Calculated properties

| Formula | Space group | Case | Functional | Remark | E_vac − E_VBM [eV] |
|---|---|---|---|---|---|
| LaZnO2F | Pnma | (121) surface | r2SCAN | - | 5.22 |
| Ce3Be3Al2O12 | Ia-3d | (110) facet | r2SCAN | - | 6.27 |
| PbAs2Po4 | C2/m | (001) surface | r²SCAN+rVV10 | - | 4.68 |
| ZnGa2GeN4 | I-42m | (102) facet | r2SCAN | - | 5.56 |
| Mg2InSbTe2 | Pmn21 | (010) surface | r²SCAN+rVV10 | - | 5.13 |
| Cs2Ni2Mo3O12 | P213 | (100) surface | r²SCAN+U | - | 6.59 |
| TmGeO | R-3m | (01-15) surface | r2SCAN | 4f levels left out | 4.23 |
| Al2SiTe | I-42d | (110) facet | r2SCAN | - | 5.14 |
| ordered Sc0.2Al0.8N | R3m | (11-20) facet | r2SCAN | - | 5.03 |
| Cu2CdTiTe4 | P-42m | (001) facet | r2SCAN | - | 4.87 |
| Pb2Re2O9 | P-1 | (011) facet | r2SCAN | - | 6.80 |
| GeClF | P2_13 | (110) facet | r2SCAN | - | 6.82 |
| Sn4S5 | I4/m | (110) facet | r²SCAN+rVV10 | - | 4.98 |
| Zn2GeSiAs4 | P222_1 | (110) facet | r2SCAN | - | 5.07 |
| Na2ThAs2 | P-3m1 | (0001) facet | r²SCAN+rVV10 | - | 2.62 |
| GdTaO3 | Amm2 | (010) facet | r2SCAN | - | 3.44 |
| (NO)(PF6) | P2_1 | (001) facet | r²SCAN+rVV10 | - | 9.85 |
| BeSiS3 | P4_2/mnm | (101) facet | r²SCAN+rVV10 | - | 6.61 |
| GeTeO5 | C2/c | (100) facet | r2SCAN | - | 9.30 |
| YGeAsO6 | P-31c | (10-12) facet | r2SCAN | - | 7.16 |
| Be2MoO4 | Pnma | (011) facet | r2SCAN | - | 4.66 |
| Ag2CuPSe4 | Pmn2_1 | (010) facet | r2SCAN | - | 5.07 |
| InAl2Sb3 | Cc | (010) surface | r²SCAN+rVV10 | - | 4.97 |
| In2GaAlP4 | I-42m | (102) facet | r2SCAN | - | 5.62 |